First-principles data

compound; symmetry; case; theory; remark; surface energy [J/m²]
InPaO4; P2/c; (111) surface; r²SCAN; -; 1.0
(22-41) RuBa2Ge3 surface; P-62m, hexagonal; -; r²SCAN; perhaps lowered by a distortion; 0.4
BaNiP; P63/mmc; (10-12) surface, no spin; r²SCAN; -; 0.7
Sc2TaS6; P-31m; (11-22) surface; r2SCAN+D4; perhaps lowered by a distortion; 0.3
(0 1 0) CrAlCaO4 surface; P-1, triclinic; -; r²SCAN; -; 1.1
Ru2TaSn; I4/mmm; (112) surface; r²SCAN; -; 1.6
(1 0 1) YRbCs2H5F surface; I4mm, tetragonal; -; r²SCAN; may be polar; 0.4
(1 0 -2) V2Ni6O9 surface; C2/m, monoclinic; -; r²SCAN; may be polar; 1.2